First-principles data

r2SCAN gives the (01-12) surface of Hf2C (P-3m1) a WF of 3.4 eV.
HSE06 predicts that ScInS<sub>3</sub> (I4<sub>1</sub>/amd) has a computed VBM–CBM gap of 2.4 eV.
the study of doping limits (r²SCAN, against HSE06's band edges) gives KMg<sub>4</sub>Al<sub>9</sub>Si<sub>9</sub>O<sub>36</sub> (P1) an n-type doping limit (E<sub>CBM</sub> − E<sub>F</sub>) of 1.57 eV and a lowest Fermi level attainable by p-type doping, referenced to the VBM of 2.33 eV.
r2SCAN gives LaNiGa (P2<sub>1</sub>/c) a mean formation energy of a set of vacancies of 1.62 eV.